DFT results

the oxygen vacancy after F addition in the near-interface region of Al₂O₃ (amorphous) on In₂O₃(001) (bixbyite) (7.3 Å away from interface 1, within the bixbyite In₂O₃) was studied in HSE06 (remark: one site in one model; not checked against measurements), where its binding energy (positive if bound) relative to interstitial F 7.2 Å into the bixbyite In2O3 (Fermi level at the VBM of bixbyite In2O3) equals 0.40 eV, its binding energy (positive if bound) relative to interstitial F 7.2 Å into the bixbyite In2O3 (Fermi level at mid-gap of bixbyite In2O3) equals 3.00 eV and its binding energy (positive if bound) relative to interstitial F 7.2 Å into the bixbyite In2O3 (Fermi level at the CBM of bixbyite In2O3) equals 3.27 eV.
gaseous SnHCl was studied in ωB97X-D3(BJ), where its dipole moment equals 2.78 D.
A hydrogen interstitial defect paired with a missing oxygen atom in m-zirconia (charge state -1, at the O site coordinated by 4 Zr at 2.15–2.27 Å) was studied in r²SCAN (remark: such values missed their lab check, which had only other elements), where its initial-state Zr 3d binding-energy shift from the perfect crystal (one atom 1.9 Å from the defect's centre) equals -0.77 eV, its initial-state Zr 3d binding-energy shift from the perfect crystal (one atom 2.0 Å from the defect's centre) equals -0.75 eV, its initial-state Zr 3d binding-energy shift from the perfect crystal (one atom 2.4 Å from the defect's centre) equals -0.16 eV, its initial-state Zr 3d binding-energy shift from the perfect crystal (one atom 2.9 Å from the defect's centre) equals -0.74 eV, its initial-state Zr 3d binding-energy shift from the perfect crystal (one atom 3.3 Å from the defect's centre) equals -0.21 eV and its initial-state Zr 3d binding-energy shift from the perfect crystal (one atom 4.4 Å from the defect's centre) equals -0.34 eV.
An O atom (bonded to 3 In and 1 Ga; 2.87 Å from the defect) at interstitial H (charge -1; as H on metal; nearest metals Ga at 1.7 Å, In at 1.7 Å, Ga at 2.6 Å, In at 2.9 Å and In at 3.4 Å) in amorphous In-Ga oxide (In:Ga = 3:1) was studied in HSE06 on r2SCAN geometries (remark: such values missed their lab check; a learned potential made the glass; usually not the lowest form at this charge; includes a lasting rearrangement of the glass), where its quadrupole coupling C_Q of ¹⁷O equals 3.72 MHz.